formula, symmetry, system, method, result, experiment
SrMg₂Ge, P4/nmm, -, DFT (r2SCAN), ρ_calc 3.42 g cm⁻³; signed distance to the hull of all other phases (positive above) 11 meV atom⁻¹; atomization energy per atom 2.74 eV per atom; total density of states (TDOS) at E_F 0.16 per eV per atom, -
monoclinic tricobalt tetraselenide, -, -, DFT (PBEsol), ρ_calc 7.64 g cm⁻³; signed distance to the hull of all other phases (positive above) 23 meV atom⁻¹; total density of states (TDOS) at E_F 0.77 per eV per atom, "Co3Se4 (bornhardtite, Fd-3m): density = 6.17 g/cm³"
AuSb₄P₅, P3̄m1, -, r²SCAN+rVV10, ρ_calc 6.71 g cm⁻³; signed distance to the hull of all other phases (positive above) 256 meV atom⁻¹; atomization energy per atom 3.05 eV per atom; total density of states (TDOS) at E_F 0.36 per eV per atom, -
Ru₃V₂O₁₀, P4₂/mnm, -, r²SCAN+rVV10, ρ_calc 6.21 g cm⁻³; signed distance to the hull of all other phases (positive above) 20 meV atom⁻¹; atomization energy per atom 5.69 eV per atom; total density of states (TDOS) at E_F 0.24 per eV per atom, -
Ba₃MgTe₄, P2₁/m, -, DFT (r2SCAN), ρ_calc 4.98 g cm⁻³; signed distance to the hull of all other phases (positive above) 25 meV atom⁻¹; atomization energy per atom 3.94 eV per atom, -
CuSnP, R3̄m, -, r²SCAN+rVV10, ρ_calc 6.27 g cm⁻³; signed distance to the hull of all other phases (positive above) 114 meV atom⁻¹; atomization energy per atom 3.70 eV per atom; total density of states (TDOS) at E_F 0.23 per eV per atom, -
Y₂GaP, Cmcm, -, DFT (r2SCAN), ρ_calc 4.90 g cm⁻³; signed distance to the hull of all other phases (positive above) 12 meV atom⁻¹; atomization energy per atom 4.92 eV per atom; total density of states (TDOS) at E_F 0.41 per eV per atom, -
Zn₃FeO₄, P2₁, -, r²SCAN+U, ρ_calc 5.49 g cm⁻³; signed distance to the hull of all other phases (positive above) 19 meV atom⁻¹, -
FeSb₃O₆, P6₃/mmc, -, r²SCAN+U+rVV10, ρ_calc 5.43 g cm⁻³; signed distance to the hull of all other phases (positive above) 319 meV atom⁻¹, -
Y₅AsP₃, Cm, -, hybrid DFT (HSE06), ρ_calc 4.51 g cm⁻³; signed distance to the hull of all other phases (positive above) 20 meV atom⁻¹, -
FeTiO₃F, Cc, -, r²SCAN+U, ρ_calc 4.38 g cm⁻³; signed distance to the hull of all other phases (positive above) 11 meV atom⁻¹, "FeTiO3F (rutile, P42/mnm): density = 4.39 g/cm³ (X-ray density, X-ray cell)"
Mn₄AsPo₂, I4/mmm, -, DFT (r2SCAN), ρ_calc 6.59 g cm⁻³; atomization energy per atom 3.19 eV per atom; total density of states (TDOS) at E_F 0.373 per eV per atom, -
Ga₂GeO₅, C2/m, -, DFT (r2SCAN), ρ_calc 5.23 g cm⁻³; signed distance to the hull of all other phases (positive above) 30 meV atom⁻¹; atomization energy per atom 4.93 eV per atom, Ga2GeO5 (Pnnm): density = 4.98 g/cm³
TiMo₄Ga₂, Pmmm, -, DFT (r2SCAN), ρ_calc 8.93 g cm⁻³; signed distance to the hull of all other phases (positive above) 19 meV atom⁻¹; atomization energy per atom 4.96 eV per atom; total density of states (TDOS) at E_F 0.43 per eV per atom, -
Ag₂Zn₂O₅, Pna2₁, -, DFT (r2SCAN), ρ_calc 6.75 g cm⁻³; signed distance to the hull of all other phases (positive above) 89 meV atom⁻¹; atomization energy per atom 3.25 eV per atom, -
KSnNb₂N₅, Pna2₁, no spin, DFT (r2SCAN), ρ_calc 4.21 g cm⁻³; atomization energy per atom 5.18 eV per atom, -
Ba₆Y₂Al₄O₁₅, C2, -, DFT (r2SCAN), ρ_calc 5.27 g cm⁻³; signed distance to the hull of all other phases (positive above) -16 meV atom⁻¹; atomization energy per atom 6.19 eV per atom, Ba6Y2Al4O15 (phase not stated): density = 5.29 g/cm³ (theoretical full density)
MgGa₂TiO₆, Pna2₁, -, DFT (r2SCAN), ρ_calc 4.94 g cm⁻³; signed distance to the hull of all other phases (positive above) 33 meV atom⁻¹; atomization energy per atom 5.55 eV per atom, -
HP-clinoenstatite magnesium metasilicate, -, -, DFT (r2SCAN), ρ_calc 3.30 g cm⁻³; signed distance to the hull of all other phases (positive above) 9 meV atom⁻¹; atomization energy per atom 6.04 eV per atom, "MgSiO3 (orthopyroxene, Pbca): density = 3.198 g/cm³"
Nd₂Tb₄O₈(O₂), C2/m, -, DFT (r2SCAN), ρ_calc 7.98 g cm⁻³; signed distance to the hull of all other phases (positive above) 44 meV atom⁻¹, -
Cs₅PtAu₃, P6₃/mmc, -, DFT (r2SCAN), ρ_calc 6.80 g cm⁻³; signed distance to the hull of all other phases (positive above) 54 meV atom⁻¹; atomization energy per atom 2.39 eV per atom, -
Mn₂Pd₃S₆, P3̄m1, -, DFT (r2SCAN), ρ_calc 4.49 g cm⁻³; signed distance to the hull of all other phases (positive above) 74 meV atom⁻¹; atomization energy per atom 3.91 eV per atom, -
LiHgPb₂, P4/mmm, -, DFT (r2SCAN), ρ_calc 10.19 g cm⁻³; signed distance to the hull of all other phases (positive above) 54 meV atom⁻¹; atomization energy per atom 2.05 eV per atom; total density of states (TDOS) at E_F 0.34 per eV per atom, -
RuIrTaSe₆, Pnma, -, r²SCAN+rVV10, ρ_calc 8.14 g cm⁻³; signed distance to the hull of all other phases (positive above) 48 meV atom⁻¹; atomization energy per atom 4.95 eV per atom, -
Ir₂B, P6₃/mmc, -, DFT (r2SCAN), ρ_calc 18.48 g cm⁻³; atomization energy per atom 6.97 eV per atom; total density of states (TDOS) at E_F 0.604 per eV per atom, -
Zr₃MoN₆, C2/m, -, DFT (r2SCAN), ρ_calc 5.69 g cm⁻³; atomization energy per atom 6.23 eV per atom; total density of states (TDOS) at E_F 0.035 per eV per atom, -
CrSnF₇, C222₁, -, r²SCAN+U+rVV10, ρ_calc 4.66 g cm⁻³; signed distance to the hull of all other phases (positive above) 23 meV atom⁻¹, -
Hf₂Te₅, P2₁/m, -, r²SCAN+rVV10, ρ_calc 7.44 g cm⁻³; signed distance to the hull of all other phases (positive above) 58 meV atom⁻¹; atomization energy per atom 4.49 eV per atom; total density of states (TDOS) at E_F 0.03 per eV per atom, -
Sc₆Ni₁₂Cu₆Ga₁₄Ge, Pmm2, -, DFT (r2SCAN), ρ_calc 7.47 g cm⁻³; signed distance to the hull of all other phases (positive above) 28 meV atom⁻¹; atomization energy per atom 4.26 eV per atom; total density of states (TDOS) at E_F 0.51 per eV per atom, -
MgAl₂Se₄, P4̄2m, -, r²SCAN+rVV10, ρ_calc 3.54 g cm⁻³; signed distance to the hull of all other phases (positive above) 203 meV atom⁻¹; atomization energy per atom 3.82 eV per atom, -
Ta₂O₄(CO₃), C2/c, -, r²SCAN+rVV10, ρ_calc 7.27 g cm⁻³; signed distance to the hull of all other phases (positive above) 86 meV atom⁻¹; atomization energy per atom 6.95 eV per atom, -
Bi2UO6, Immm, -, DFT (r2SCAN), ρ_calc 10.17 g cm⁻³; signed distance to the hull of all other phases (positive above) 51 meV atom⁻¹; atomization energy per atom 5.19 eV per atom, -